DFT results

low quartz (silica), interstitial hydrogen neighboring the oxygen self-interstitial, charge 0, spin 1/2, about C1 symmetry, nucleus: O with 2 Si at 1.60 to 1.61 Å, 2.32 Å from the atom with the most spin by PBEsol on HSE06 geometries => ¹⁷O A_iso -29.8 MHz, electron–nuclear dipolar coupling constant T for ¹⁷O (A∥ = A_iso + 2T) -14.8 MHz, ¹⁷O quadrupole coupling constant -5.13 MHz, net spin within the atom's Voronoi cell 0.087 electrons
monoclinic HfO2 (P21/c), F on O's site next to interstitial N, charge +1, spin 1/2, on the O site with 3 Hf at a mean 2.08 Å, about C1 symmetry, nucleus: O with 3 Hf at 2.04 to 2.14 Å, 2.5 Å from the atom with the most spin by DD-PBE0 on HSE06 geometries (remark: this charge is never the stable one) => ¹⁷O A_iso -14.8 MHz, electron–nuclear dipolar coupling constant T for ¹⁷O (A∥ = A_iso + 2T) -9.24 MHz, net spin within the atom's Voronoi cell 0.052 electrons